Simulation summary

| Compound | Case | Functional | Remark | Arrhenius activation energy of molecular desorption (400 °C) [eV] | Log10 of the rate constant of molecular desorption in s⁻¹ (250 °C) | Log10 of the rate constant of molecular desorption in s⁻¹ (400 °C) |
|---|---|---|---|---|---|---|
| a-SiO₂ with a surface OH coverage of 4.1 per nm² | MoO2Cl2 adsorbed on a full inhibitor layer of benzotriazole (bound by benzotriazole + OH* → C6H4N3* + H2O; 2.1 per nm²), less one molecule per cell,, lateral cell area: 1.45 nm² | transition-state theory on rev-vdW-DF2//r2SCAN+rVV10 | not checked against measurements; a better pose may have been missed; one patch of a glass that a learned potential made; the reference layer relaxed to a lower form; the slab has a lower form; with estimated vibrations | 0.60 | 11.7 | 13.0 |